Calculated properties

crystal  case  theory  remark  partial charge of the attacked zinc from Bader analysis [e]  leaving O Bader charge [e]  Bader effective charge of the attacking H atom from the molecule [e]  net Bader charge on the transferring H [e]
Zn2SiO4 (amorphous)  reaction Zn-O + H2 → Zn-H + H-O of one molecule with one Zn-O bond, at one 2.01 Å bond picked for a low product, with the attacked Zn bonded to 5 O, and the leaving O to 1 Si and 2 Zn at angles of 95° and 140° to the bond, in the product  r2SCAN+rVV10  a learned potential made the glass; other bonds change too; reducing the cations instead may be far more favourable  1.18  -1.47  -0.38  0.67